formula; symmetry; method; result
La2Cu2Zn15; R-3m, no. 166; DFT-r2SCAN; "quadrupole coupling size (Cu) 7.18 MHz; highest NQR line (Cu) 3.59 MHz"
BaCaAl2; Cmcm, no. 63; DFT-r2SCAN; "quadrupole coupling size (Ca) 0.838 MHz; highest NQR line (Ca) 0.178 MHz; field gradient Vzz (Al) 1.55 ×10²¹ V/m²; field gradient's asymmetry (Al) 0.07; quadrupole coupling size (Al) 5.48 MHz; highest NQR line (Al) 1.64 MHz"
ThCoC2; Amm2, no. 38; DFT-r2SCAN; "quadrupole coupling size (Co) 44.8 MHz; highest NQR line (Co) 9.59 MHz; field gradient Vzz (C) -1.82 ×10²¹ V/m²; field gradient's asymmetry (C) 0.83"
Ta4Nb4Tc; I4/mmm, no. 139; DFT-r2SCAN; "quadrupole coupling size (Nb) 2.06 MHz; highest NQR line (Nb) 0.342 MHz; field gradient Vzz (Tc) 3.12 ×10²¹ V/m²; field gradient's asymmetry (Tc) 0.00; quadrupole coupling size (Tc) 9.73 MHz; highest NQR line (Tc) 1.62 MHz"
VSb2; I4/mcm; DFT-r2SCAN; "quadrupole coupling size (Sb) 133 MHz; highest NQR line (Sb) 38.3 MHz"
Sr2CaPt4Ga3; P-4m2, no. 115; DFT-r2SCAN; "quadrupole coupling size (Ca) 2.54 MHz; highest NQR line (Ca) 0.544 MHz"
C7H11ClN2O2S; P-1, no. 2; r2SCAN+rVV10; "quadrupole coupling size (Cl) 7.42 MHz; highest NQR line (Cl) 3.72 MHz"
Hf3V2Ge3; P63/mcm, no. 193; DFT-r2SCAN; "quadrupole coupling size (V) 1.41 MHz; highest NQR line (V) 0.302 MHz; field gradient Vzz (Ge) 6.78 ×10²¹ V/m²; field gradient's asymmetry (Ge) 0.34; quadrupole coupling size (Ge) 32.2 MHz; highest NQR line (Ge) 5.31 MHz"
NaBa4P3O; I4/mcm; r2SCAN+rVV10; "quadrupole coupling size (Ba) 48.1 MHz; highest NQR line (Ba) 27.0 MHz; field gradient Vzz (O) -0.42 ×10²¹ V/m²; field gradient's asymmetry (O) 0.00; quadrupole coupling size (O) 0.261 MHz; highest NQR line (O) 0.078 MHz"
CuTa2F12; P-1; r2SCAN+U+rVV10; "quadrupole coupling size (Ta) 760 MHz; highest NQR line (Ta) 148 MHz"
wurtzite-stannite copper zinc germanium sulfide; Pmn21, no. 31; DFT-r2SCAN; "quadrupole coupling size (Zn) 3.28 MHz; highest NQR line (Zn) 0.951 MHz; field gradient Vzz (Ge) 0.82 ×10²¹ V/m²; field gradient's asymmetry (Ge) 0.06; quadrupole coupling size (Ge) 3.88 MHz; highest NQR line (Ge) 0.647 MHz"
Mg2In2Te5; P-3m1, no. 164; r2SCAN+rVV10; "quadrupole coupling size (In) 167 MHz; highest NQR line (In) 27.9 MHz"